Computed values

Crystal & Space group & System & Method & Remark & Isotope shift of the harmonic wavenumber (D in place of the defect's H) [cm-1] & Harmonic H/D wavenumber ratio (D in place of the defect's H) & Isotope shift of the harmonic wavenumber (¹³C in place of ¹²C at a C 1.09 Å from the defect's H) [cm-1] \\
\hline
4H-silicon carbide & #186 & H_{i}–Mg_{Si} complex, 4H polytype, charge -1, Cs symmetry, local vibrational mode: the highest of 3, mainly a stretch of C-H & r2SCAN & rough, as the stretch pulls hard on its neighbours & -843.1 & 1.369 & -7.7 \\